DFT results

crystal; case; theory; remark; result
MoOBr4 on Si-terminated h-MoSi2(10-11); -; rev-vdW-DF2; "this method missed its lab check; the surface itself rearranges"; "adsorption energy (negative if bound) -3.46 eV; formation energy (against Mo(s), HBr(g), H2O(g) and H2(g)) -4.50 eV"
atomic H adsorbed on bare wurtzite ZnO(10-10); coverage 0.75 per nm²; RPBE-D3//r²SCAN+rVV10; "not checked against measurements; a self-trapped state could be lower; the gap nearly closes, so it's sensitive to the cell and method"; "adsorption energy (negative if bound) -2.62 eV; adsorption energy (against half a free H2 molecule) -0.33 eV"
atomic Cl adsorbed on bare WC(0001), ending in W; coverage of 1.14 nm⁻²; r²SCAN+rVV10; this method missed its lab check; "adsorption energy (negative if bound) -4.81 eV; adsorption energy (against half a free Cl2 molecule) -3.50 eV"
SiH2(NEt2)2 adsorbed on hydroxylated monoclinic HfO2(-111), with 2.3 terminal OH, 2.3 bridging OH and 2.3 H2O per nm²; molecular adsorption, coverage 0.57 nm⁻²; r²SCAN+rVV10; not checked against measurements; adsorption energy (negative if bound) -1.10 eV
WF6 on clean amorphous InGaZnO4; molecular adsorption, coverage 0.86 nm⁻²; ωB97M-V//r²SCAN+rVV10; "not checked against measurements; partly dissociated, with a bond stretched by over 18%; one small patch, and a learned potential made the glass; a bond of the surface opens"; adsorption energy (negative if bound) -2.58 eV
NH3/Si(110):H, with each top-layer Si bonded to a single H; molecular adsorption, coverage 0.80 nm⁻²; r²SCAN+rVV10; not checked against measurements; adsorption energy (negative if bound) -0.16 eV
CoF2 adsorbed on Si-terminated CoSi2(111); -; rev-vdW-DF2; "this method missed its lab check; some starts fell apart, so it may be short-lived"; "adsorption energy (negative if bound) -2.96 eV; formation energy (against Co(s), HF(g) and H2(g)) -0.48 eV"
NO adsorbed on Ni(111); -; optB88-vdW//rev-vdW-DF2; the same calculation in rev-vdW-DF2 missed its lab check; "adsorption energy (negative if bound) -2.60 eV; formation energy (against NH3(g), H2O(g) and H2(g)) 1.50 eV"
(CH3)3CNH2 surface species on a Mo5Si3(110) slab with silicon termination; -; r²SCAN+rVV10//rev-vdW-DF2; the same calculation in rev-vdW-DF2 missed its lab check; "adsorption energy (negative if bound) -1.12 eV; formation energy (against CH4(g), NH3(g) and H2(g)) 1.81 eV"
AlCl3 adsorbed on Si0.5Ge0.5(100)-(2×1), with one H on each dimer atom; coverage 0.82 per nm², intact; RPA+rSE@PBEsol//r²SCAN+rVV10; "not checked against measurements; one random arrangement of the alloy; counts from the monomer, though the vapour can be largely dimers"; adsorption energy (negative if bound) -0.83 eV
MoH2Cp2 adsorbed on Mo(110) precovered with 6.8 O per nm²; supercell area of 1.75 nm²; rev-vdW-DF2; this method missed its lab check on clean surfaces; adsorption energy (negative if bound) -3.05 eV
PO(OMe)3 adsorbed on α-cristobalite SiO2(101) with 4.9 single silanols per nm²; molecular adsorption, coverage 0.61 nm⁻²; RPBE-D3//r²SCAN+rVV10; the same calculation in r2SCAN+rVV10 missed its lab check; adsorption energy (negative if bound) -0.89 eV